Ti(NMe2)4 adsorbed on Ge(100)-(2×1), with one OH and one H on each dimer, and every OH on the same side of the row, molecular adsorbate, areal density 0.78 nm⁻² by r²SCAN+rVV10 (remark: at best metastable, as a reacted form is lower in r2SCAN+rVV10) => closest bonding distance of adsorbate Ti to surface O 2.07 angstrom, closest bonding distance of adsorbate N to surface Ge 2.02 angstrom, largest change in Ti-N bond length on adsorption 0.275 angstrom, largest change in C-N bond length on adsorption 0.033 angstrom, largest change in C-H bond length on adsorption -0.011 angstrom